When the first intermediate in the aqueous cleavage of the Ge-Si bond of Ge(OH)2-Si on an edge of a ten-atom cage cut from silicon and capped with H, as on a (100) face, with Si elsewhere (a cluster model of SiGe) by HF2⁻ (3 further explicit waters, etchant at 1 mol/L, associative path; at this point: adduct) is calculated with B3LYP-D4/C-PCM, the length of the Ge–Si bond to the leaving group is 2.398 Å, the Ge–F bond distance (new bond) is 2.105 Å and the angle θ between the newly formed bond and the bond to the leaving group (LG) is 87 degrees.
When the intermediate in the aqueous cleavage of the Ge-Si bond of GeH2(SiH3)-SiH3 (a cluster model of SiGe) by F⁻ (4 further explicit waters, etchant at 1 mol/L, direct path with no adduct; at this point: with the bond broken and a new group on the center) is calculated with B3LYP-D4/C-PCM, the length of the Ge–Si bond to the leaving group is 4.471 Å.
When the intermediate in the aqueous cleavage of the Ge-Si bond of GeH(OH)2-SiH3 (a cluster model of SiGe) by water (helped by H3PO4) (3 further explicit waters, etchant at 1 mol/L, direct path with no adduct; at this point: with the bond broken and a new group on the center) is calculated with B3LYP-D4/C-PCM, the length of the Ge–Si bond to the leaving group is 4.228 Å.